{"formula": "TiAl2", "sg": "Cmmm, No. 65", "case": "Al randomly substituted for Ti, mean over directions with stationary atoms, defect-to-lattice-site ratio 6.2:100, or 19% of the titanium positions", "xc": "PBEsol + Kubo-Greenwood", "remark": "not checked against measurements", "residual resistivity ρ0 [μΩ·cm]": 106, "residual resistivity per unit defect concentration [μΩ cm per % of sites]": 17}
{"formula": "LiAl3", "sg": "Pm-3m, No. 221", "case": "Li randomly substituted for Al, mean over directions with stationary atoms, defect-to-lattice-site ratio 5.8:100, or 8% of the aluminum positions", "xc": "PBEsol + Kubo-Greenwood", "remark": "not checked against measurements", "residual resistivity ρ0 [μΩ·cm]": 16.1, "residual resistivity per unit defect concentration [μΩ cm per % of sites]": 2.8}
{"formula": "TiSi2", "sg": "Fddd", "case": "randomly placed interstitial H atoms, 11.9 per 100 lattice sites, atoms at rest, averaged over directions", "xc": "LDA + Kubo-Greenwood on PBEsol geometries", "remark": "not checked against measurements; the extrapolation to zero broadening is over 20% unsure", "residual resistivity ρ0 [μΩ·cm]": 17.3, "residual resistivity per unit defect concentration [μΩ cm per % of sites]": 1.5}
{"formula": "NiSi2", "sg": "Fm-3m", "case": "randomly placed Ni atoms on Si sites, 2.9 per 100 lattice sites, or 4% of the Si sites, atoms at rest, averaged over directions", "xc": "LDA + Kubo-Greenwood on PBEsol geometries", "remark": "not checked against measurements", "residual resistivity ρ0 [μΩ·cm]": 34.1, "residual resistivity per unit defect concentration [μΩ cm per % of sites]": 12}
{"formula": "zirconium nitride (ZrN)", "sg": "Fm-3m, No. 225", "case": "H randomly substituted for N, mean over directions with stationary atoms, defect-to-lattice-site ratio 5.8:100, or 12% of the nitrogen positions", "xc": "LDA + Kubo-Greenwood on PBEsol geometries", "remark": "not checked against measurements", "residual resistivity ρ0 [μΩ·cm]": 65.6, "residual resistivity per unit defect concentration [μΩ cm per % of sites]": 11}
{"formula": "amorphous-phase Ir80O20", "case": "liquid-quenched, without atomic vibrations", "xc": "r2SCAN + Kubo-Greenwood on PBEsol geometries", "remark": "this method missed its lab check on glasses; its elements have begun to separate, so it may depend on the cell's size; a learned potential made the glass", "residual resistivity ρ0 [μΩ·cm]": 122}
{"formula": "hafnium nitride (HfN)", "sg": "Fm-3m, No. 225", "case": "Si randomly substituted for Hf, mean over directions with stationary atoms, defect-to-lattice-site ratio 12.0:100, or 24% of the hafnium positions", "xc": "r2SCAN + Kubo-Greenwood on PBEsol geometries", "remark": "not checked against measurements; the lattice partly rebuilt itself on relaxing; not fully relaxed", "residual resistivity ρ0 [μΩ·cm]": 180, "residual resistivity per unit defect concentration [μΩ cm per % of sites]": 15}
{"formula": "cobalt disilicide (CoSi2)", "sg": "Fm-3m, No. 225", "case": "Ge randomly substituted for Si, mean over directions with stationary atoms, defect-to-lattice-site ratio 12.1:100, or 18% of the silicon positions", "xc": "r2SCAN + Kubo-Greenwood on PBEsol geometries", "remark": "not checked against measurements; the extrapolation to zero broadening is over 20% unsure", "residual resistivity ρ0 [μΩ·cm]": 2.4, "residual resistivity per unit defect concentration [μΩ cm per % of sites]": 0.20}
{"formula": "amorphous-phase Ta2N", "case": "liquid-quenched, without atomic vibrations", "xc": "r2SCAN + Kubo-Greenwood on PBEsol geometries", "remark": "this method missed its lab check on glasses; a learned potential made the glass", "residual resistivity ρ0 [μΩ·cm]": 214}
{"formula": "Cu", "sg": "Fm-3m", "case": "randomly placed interstitial O atoms, 2.9 per 100 lattice sites, atoms at rest, averaged over directions", "xc": "PBEsol + Kubo-Greenwood", "remark": "not checked against measurements", "residual resistivity ρ0 [μΩ·cm]": 18.5, "residual resistivity per unit defect concentration [μΩ cm per % of sites]": 6.4}
{"formula": "amorphous-phase Ru80B20", "case": "liquid-quenched, without atomic vibrations", "xc": "PBEsol + Kubo-Greenwood", "remark": "the same calculation in r2SCAN missed its lab check on glasses; a learned potential made the glass", "residual resistivity ρ0 [μΩ·cm]": 101}
{"formula": "nickel monoaluminide (NiAl)", "sg": "Pm-3m, No. 221", "case": "Ni randomly substituted for Al, mean over directions with stationary atoms, defect-to-lattice-site ratio 11.8:100, or 24% of the aluminum positions", "xc": "PBEsol + Kubo-Greenwood", "remark": "not checked against measurements; a cell changed shape, which a film might not allow", "residual resistivity ρ0 [μΩ·cm]": 34.9, "residual resistivity per unit defect concentration [μΩ cm per % of sites]": 3.0}
{"formula": "Ti", "sg": "P63/mmc", "case": "randomly placed interstitial B atoms, 3.1 per 100 lattice sites, atoms at rest, averaged over directions", "xc": "r2SCAN + Kubo-Greenwood on PBEsol geometries", "remark": "not checked against measurements", "residual resistivity ρ0 [μΩ·cm]": 83.7, "residual resistivity per unit defect concentration [μΩ cm per % of sites]": 27}
{"formula": "Mo3Si", "sg": "Pm-3n", "case": "randomly placed Mo vacancies, 3.1 per 100 lattice sites, or 4% of the Mo sites, atoms at rest, averaged over directions", "xc": "LDA + Kubo-Greenwood on PBEsol geometries", "remark": "not checked against measurements", "residual resistivity ρ0 [μΩ·cm]": 63.7, "residual resistivity per unit defect concentration [μΩ cm per % of sites]": 20}
{"formula": "amorphous-phase Ti5Si3", "case": "liquid-quenched, without atomic vibrations", "xc": "PBEsol + Kubo-Greenwood", "remark": "the same calculation in r2SCAN missed its lab check on glasses; a learned potential made the glass", "residual resistivity ρ0 [μΩ·cm]": 198}
{"formula": "cobalt aluminide (CoAl)", "sg": "Pm-3m, No. 221", "case": "randomly distributed Co vacancies, mean over directions with stationary atoms, defect-to-lattice-site ratio 2.8:100, or 6% of the cobalt positions", "xc": "LDA + Kubo-Greenwood on PBEsol geometries", "remark": "not checked against measurements; the extrapolation to zero broadening is over 20% unsure", "residual resistivity ρ0 [μΩ·cm]": 40.6, "residual resistivity per unit defect concentration [μΩ cm per % of sites]": 14}